DFT results

1. orthorhombic Ba$_2$Mg$_3$In$_4$Al in #21, Zn$_{\mathrm{Mg}}$ (4-fold site), substituted fraction x = 1/9: r2SCAN+rVV10 energy of substitution 0.19 eV
2. triclinic SnGe$_6$ in #2, Si$_{\mathrm{Sn}}$, substituted fraction x = 1/4: SevenNet-l3i5 (machine-learned potential) energy of substitution -0.01 eV